Simulation summary

Ti2TaAl5 in Pmmm by DFT-r2SCAN => density ρ 5.372 g cm⁻³, average distance from each atom to its closest neighbor 2.752 Å, unit-cell parameter a 3.867 Å, unit-cell edge length b 4.046 Å, lattice parameter c 8.131 Å, mean distance between the tantalum site and the 12 closest atoms 2.843 Å
In4AlPAs4 in Imm2 by DFT-r2SCAN => lowest optical phonon frequency at Γ (imaginary shown as negative) 47.12 cm^-1